DFT results

We ran LAK on r2SCAN geometries on an O atom (bonded to 4 In and 1 Zn; 3.40 Å from the defect) at an O vacancy (charge 0; the missing O was bonded to 2 In, 1 Ga and 1 Zn; nearest metals Zn at 1.5 Å, Ga at 1.7 Å, In at 2.2 Å, In at 2.7 Å and In at 3.2 Å) in amorphous phase of In-Ga-Zn-O with 3:2:1 cation stoichiometry (remark: such values missed their lab check; a learned potential made the glass) and found that its nuclear quadrupole coupling constant C_Q of ¹⁷O is -1.55 MHz.
We ran r2SCAN meta-GGA on an O atom (bonded to 1 Ga and 2 Zn; 3.82 Å from the defect) at an O vacancy with one H 4.0 Å away (charge -1; as H on metal; the missing O was bonded to 1 Ga and 2 Zn; the metals nearest to the vacant site are Zn at 1.4 Å, Zn at 1.7 Å, Ga at 2.1 Å, Ga at 3.1 Å and Zn at 3.2 Å) in amorphous GaZnO_x (Ga/Zn = 1/2) (remark: such values missed their lab check; a learned potential made the glass; metals trap two of the electrons, and in HSE06 such forms are almost never as stable as charge +1) and found that its nuclear quadrupole coupling constant C_Q of ¹⁷O is 4.47 MHz and its η (EFG) is 0.24.
We ran HSE06 on r2SCAN geometries on an O atom (bonded to 2 Ga and 1 Zn; 2.97 Å from the defect) at interstitial H (charge -1; as H on metal; nearest metals Ga at 1.6 Å, Zn at 2.2 Å, Zn at 2.8 Å, Ga at 2.9 Å and Ga at 3.0 Å) in amorphous GaZnO_x (Ga/Zn = 5/1) (remark: such values missed their lab check; a learned potential made the glass; usually not the lowest form at this charge) and found that its nuclear quadrupole coupling constant C_Q of ¹⁷O is 5.78 MHz.
We ran r2SCAN meta-GGA on an O atom (bonded to 3 In; 1.79 Å from the defect) at interstitial H (charge -1; as a hydroxyl; nearest metals Zn at 2.5 Å, In at 2.6 Å, In at 2.9 Å, In at 2.9 Å and In at 3.0 Å) in amorphous InZnO_x (In/Zn = 5/1) (remark: such values missed their lab check; a learned potential made the glass; it may ionize in a larger cell; metals trap two of the electrons, and in HSE06 such forms are almost never as stable as charge +1) and found that its nuclear quadrupole coupling constant C_Q of ¹⁷O is 3.78 MHz and its η (EFG) is 0.60.
When an O atom (bonded to 2 Ga and 1 Zn; to 1 In and 2 Ga without the defect; 1.70 Å from the defect) at interstitial H (charge -1; as a hydroxyl; nearest metals Ga at 2.4 Å, In at 2.4 Å, Ga at 2.5 Å, Zn at 2.6 Å and Ga at 2.7 Å) in amorphous phase of In-Ga-Zn-O with 1:4:1 cation stoichiometry is calculated with r2SCAN meta-GGA (remark: such values missed their lab check; a learned potential made the glass; metals trap two of the electrons, and in HSE06 such forms are almost never as stable as charge +1), the nuclear quadrupole coupling constant C_Q of ¹⁷O is 3.41 MHz and the η (EFG) is 0.71.
We ran HSE06 on r2SCAN geometries on an O atom (bonded to 2 Ga and 2 Zn at 1.87 to 2.13 Å) in amorphous phase of In-Ga-Zn-O with 1:3:6 cation stoichiometry (melt-quench model no. 6, without defects) (remark: such values missed their lab check; a learned potential made the glass) and found that its nuclear quadrupole coupling constant C_Q of ¹⁷O is 4.56 MHz.
When an O atom (bonded to 2 In and 1 Ga; 2.39 Å from the defect) at interstitial H (charge -1; as H on metal; nearest metals Ga at 1.5 Å, Ga at 1.9 Å, Ga at 2.8 Å, In at 3.0 Å and Ga at 3.1 Å) in amorphous In-Ga oxide (In:Ga = 1:2) is calculated with LAK on r2SCAN geometries (remark: such values missed their lab check; a learned potential made the glass; usually not the lowest form at this charge), the nuclear quadrupole coupling constant C_Q of ¹⁷O is 5.01 MHz.
When an O atom (bonded to 1 Ga and 3 Zn at 1.87 to 2.08 Å) in amorphous Ga-Zn oxide (Ga:Zn = 1:1) (defect-free, quenched sample 8) is calculated with r2SCAN meta-GGA (remark: such values missed their lab check; a learned potential made the glass), the nuclear quadrupole coupling constant C_Q of ¹⁷O is -1.90 MHz and the η (EFG) is 0.87.
We ran LAK on r2SCAN geometries on an O atom (bonded to 1 In and 3 Zn; 3.27 Å from the defect) at interstitial H (charge +1; as a hydroxyl; nearest metals Zn at 2.3 Å, Zn at 2.4 Å, In at 2.7 Å, Zn at 2.9 Å and Zn at 3.2 Å) in amorphous InZnO_x (In/Zn = 1/3) (remark: such values missed their lab check; a learned potential made the glass; includes a lasting rearrangement of the glass) and found that its nuclear quadrupole coupling constant C_Q of ¹⁷O is -2.93 MHz.
We ran LAK on r2SCAN geometries on an O atom (bonded to 2 In and 1 Ga; 3.29 Å from the defect) at an O vacancy holding one H (charge +1; as H on metal; the missing O was bonded to 3 In and 1 Zn; nearest metals In at 2.2 Å, In at 2.3 Å, Zn at 2.7 Å, In at 2.7 Å and Zn at 3.6 Å) in amorphous phase of In-Ga-Zn-O with 10:1:1 cation stoichiometry (remark: such values missed their lab check; a learned potential made the glass) and found that its nuclear quadrupole coupling constant C_Q of ¹⁷O is 4.27 MHz.
We ran r2SCAN meta-GGA on an O atom (bonded to 2 In and 1 Zn; 2.46 Å from the defect) at an O vacancy with two H 3.6 and 3.9 Å away (charge +2; as one H on metal and a hydroxyl; the missing O was bonded to 1 In and 3 Zn; the metals nearest to the vacant site are Zn at 1.7 Å, Zn at 2.2 Å, Zn at 2.2 Å, In at 2.5 Å and Zn at 3.0 Å) in amorphous phase of In-Ga-Zn-O with 2:1:3 cation stoichiometry (remark: such values missed their lab check; a learned potential made the glass) and found that its nuclear quadrupole coupling constant C_Q of ¹⁷O is 5.47 MHz and its η (EFG) is 0.64.
When an O atom (bonded to 2 Ga and 2 Zn at 1.87 to 2.26 Å) in amorphous In-Ga-Zn oxide (In:Ga:Zn = 1:3:2) (defect-free, quenched sample 6) is calculated with r2SCAN meta-GGA (remark: such values missed their lab check; a learned potential made the glass), the nuclear quadrupole coupling constant C_Q of ¹⁷O is 3.04 MHz and the η (EFG) is 0.59.